DFT results

Formula, System, Method, Remark, Result
"wurtzite AlN (0001) slab model (space group P63mc, 6 cation layers, no substrate)", "2×2 periodicity, ion pairs adsorbed at 1 per 33 Å², OH⁻ on the positive side and H⁺ on the negative side", r²SCAN+rVV10, not checked against measurements; it may have no barrier to the lower form; only metastable, percentage change from bulk in the separation of cation layers 1 and 2 (labelled from the positively polarised face) -1.4 %; percentage change from bulk in the separation of cation layers 2 and 3 (labelled from the positively polarised face) 4.4 %; percentage change from bulk in the separation of cation layers 3 and 4 (labelled from the positively polarised face) -6.5 %; percentage change from bulk in the separation of cation layers 4 and 5 (labelled from the positively polarised face) -4.2 %; percentage change from bulk in the separation of cation layers 5 and 6 (labelled from the positively polarised face) -8.0 %
"t-Hf0.5Zr0.5O2 (001) slab in vacuum (P42/nmc, 6 cation layers)", "Miller indices referred to a 3.6 × 3.6 × 5.2 Å cell, alternating Hf and Zr planes, 4 H2O adsorbed per 26 Å² cell on each surface", r²SCAN+rVV10, not checked against measurements; it may have no barrier to the lower form; some molecules are loosely bound and turn easily; sensitive to the arrangement of H; only metastable, bulk-referenced out-of-plane strain between cation planes 1 and 2 (labeled from the higher-vacuum-level side) -0.2 %; bulk-referenced out-of-plane strain between cation planes 2 and 3 (labeled from the higher-vacuum-level side) 0.0 %; bulk-referenced out-of-plane strain between cation planes 3 and 4 (labeled from the higher-vacuum-level side) 0.0 %; bulk-referenced out-of-plane strain between cation planes 4 and 5 (labeled from the higher-vacuum-level side) 0.0 %; bulk-referenced out-of-plane strain between cation planes 5 and 6 (labeled from the higher-vacuum-level side) -0.2 %
isolated slab with 8 metal-atom layers built from bulk ferroelectric Pca21 ZrO2 in the (011) orientation, "1 by 2 cell, polar axis c, positive face gains 1 F⁻ and negative face has as many O swapped out for F per 76 Å² cell", r²SCAN+rVV10, not checked against measurements; it may have no barrier to the lower form; only metastable, percentage change from bulk in the separation of cation layers 1 and 2 (labelled from the positively polarised face) -27.6 %; percentage change from bulk in the separation of cation layers 2 and 3 (labelled from the positively polarised face) 20.0 %; percentage change from bulk in the separation of cation layers 3 and 4 (labelled from the positively polarised face) -8.7 %; percentage change from bulk in the separation of cation layers 4 and 5 (labelled from the positively polarised face) 7.3 %; percentage change from bulk in the separation of cation layers 5 and 6 (labelled from the positively polarised face) -3.7 %